Within r²SCAN, helium interstitial at the Lomer edge dislocation in cubic carbon (Fd-3m) (Burgers vector 1/2⟨110⟩, line along ⟨110⟩, glide plane (001), core structure: 5/7 ring, one defect per 10.1 Å of line) (remark: the crystal between the cell's cores is strongly sheared) is found to have a dNN(He), bulk, q = 0 of 1.60 Å, a Löwdin atomic charge on He in the bulk (q = 0) of 0.12 e and a defect-induced volume change upon relaxation in the bulk, charge 0 of 4.3 Å^3.